DFT results

| formula | system | functional | remark | result |
|---|---|---|---|---|
| uncovered Pt(111) substrate | one impact of a neutral 6.8 eV Xe atom, projectile launched 45° from the normal, aimed to miss one top-layer platinum atom by 1.08 Å and another by 1.87 Å, 0 K substrate, taken when the projectile feels the strongest force | r2SCAN meta-GGA | not checked against measurements; one trajectory, not a mean | potential energy (relative to the slab at rest and the projectile far away) 2.86 eV |
| bare α-quartz SiO2(0001), closed by siloxane bridges | band of the Si-O stretch of O bonded to Hf and Si (mixed with the motion of the slab's own bonds; one mode per cell) at the reacting site after the step HfCl4 → HfCl3* + Cl*, lateral cell size 1.4 nm² | rev-vdW-DF2 | such values missed their lab check in r2SCAN+rVV10; the product may have lower forms | harmonic wavenumber 983 cm-1 |